Simulation summary

Within r²SCAN+rVV10, a CsYS4(001) slab in No. 125 (remark: may be polar) is found to have a surface energy of 1.00 J m⁻².